Calculated properties

compound & system & functional & remark & QCC C_Q for Zn-67 [MHz] & electric-field-gradient (EFG) asymmetry η \\
\hline
low-density amorphous InGaZnO$_4$ (5.24 g/cm³) & Zn atom (bonded to 4 O; 3.50 Å from the defect) at interstitial H (charge +1; as a hydroxyl; nearest metals Zn at 2.5 Å, Zn at 2.6 Å, Zn at 2.6 Å, In at 2.7 Å and In at 3.2 Å) & r²SCAN & such values missed their lab check; a learned potential made the glass; includes a lasting rearrangement of the glass & 20.2 & 0.58 \\